At the DFT-r2SCAN level, HfZr2N3 (No. 139) (fixed HfTi2N3 cell) shows an electronic DOS in a window of about ±0.2 eV centered on the Fermi energy of 0.263 states/eV per atom.
According to DFT-r2SCAN, Zr2WTiSi4 (No. 6) ([100] axis strained uniaxially by -2.4%) has an electronic DOS in a window of about ±0.2 eV centered on the Fermi energy of 0.494 states/eV per atom, an E_strained − E_unstrained of 8.573 meV/atom and a uniaxial stress σ (positive in tension) of -7.086 GPa.
According to rev-vdW-DF2, TaN (P-62m) (+1% biaxial strain in the (0001) plane) (remark: doubtful: the k-mesh, or the interpolation on it, may be too coarse) has an electronic DOS in a window of about ±0.2 eV centered on the Fermi energy of 0.095 states/eV per atom.
At the DFT-r2SCAN level, Hf2Co3Pt3B2 (No. 99) (fixed Hf2Rh3Pt3B2 cell) (remark: doubtful) shows an electronic DOS in a window of about ±0.2 eV centered on the Fermi energy of 0.535 states/eV per atom and a spin polarisation near the Fermi level of -31.93 %.
According to DFT (LDA), PtSn4 (No. 68) (under biaxial strain of +1.5% in the (001) plane, other dimensions fixed) has an electronic DOS in a window of about ±0.2 eV centered on the Fermi energy of 0.337 states/eV per atom, an E_strained − E_unstrained of 5.273 meV/atom and an average of the two in-plane principal stresses (tension taken as positive) of 2.436 GPa.
At the DFT-r2SCAN level, TaWMo2P4 (Pmm2) shows an electronic DOS in a window of about ±0.2 eV centered on the Fermi energy of 0.355 states/eV per atom.
According to LAK, Ta4Ru2N3 (No. 12) ((001) in-plane biaxial strain of +1.5%) has an electronic DOS in a window of about ±0.2 eV centered on the Fermi energy of 0.513 states/eV per atom.
At the PW91 level, TaGe (No. 216) shows an electronic DOS in a window of about ±0.2 eV centered on the Fermi energy of 0.845 states/eV per atom and a mean magnitude of the group velocity on the Fermi surface of 3.733 10⁵ m/s.
At the revPBE level, beta-LiPb (uniaxial ε_[110] = -3.6%, ε⊥ = 0) shows an electronic DOS in a window of about ±0.2 eV centered on the Fermi energy of 0.361 states/eV per atom, a mean magnitude of the group velocity on the Fermi surface of 13.28 10⁵ m/s, an E_strained − E_unstrained of 4.747 meV/atom and a uniaxial stress σ (positive in tension) of -2.108 GPa.
According to WC, L12 LuAl3 (under biaxial strain of +2% in the (001) plane, other dimensions fixed) has an electronic DOS in a window of about ±0.2 eV centered on the Fermi energy of 0.357 states/eV per atom.
At the DFT (LDA) level, zinc-blende NbN (F-43m) shows an electronic DOS in a window of about ±0.2 eV centered on the Fermi energy of 0.641 states/eV per atom and a mean magnitude of the group velocity on the Fermi surface of 3.959 10⁵ m/s.
According to PW91, a sheet of Hf2S2SeTe (remark: doubtful) has an electronic DOS in a window of about ±0.2 eV centered on the Fermi energy of 0.103 states/eV per atom.
At the DFT-r2SCAN level, PtCu (No. 38) shows an electronic DOS in a window of about ±0.2 eV centered on the Fermi energy of 0.719 states/eV per atom and a mean magnitude of the group velocity on the Fermi surface of 5.032 10⁵ m/s.
According to PBEsol+SOC, CoNiSnSi (No. 99) ((001) in-plane biaxial strain of -1.5%) (remark: doubtful) has an electronic DOS in a window of about ±0.2 eV centered on the Fermi energy of 0.530 states/eV per atom.
At the DFT-PBE level, CuIn (No. 221) shows an electronic DOS in a window of about ±0.2 eV centered on the Fermi energy of 0.411 states/eV per atom and a mean magnitude of the group velocity on the Fermi surface of 10.86 10⁵ m/s.
At the DFT-PBEsol level, Ce2BiO2 (No. 139) shows an electronic DOS in a window of about ±0.2 eV centered on the Fermi energy of 1.995 states/eV per atom, a spin polarisation near the Fermi level of 89.24 % and a largest atomic spin magnetic moment of 0.536 μ_B.